BiCl12Y3 (Im-3m, #229)
functional: DFT-PBEsol
remark: doubtful: the cell and its end members may not have kept one structure
enthalpy of mixing ΔH_mix from the Pm-3m end members BiCl3 and YCl3: 10.48 meV/atom

BiCl6Y (P4/mmm, #123)
functional: DFT-PBE
remark: doubtful: it includes the strain energy of another functional's geometry
enthalpy of mixing ΔH_mix from the Pm-3m end members BiCl3 and YCl3: 12.9 meV/atom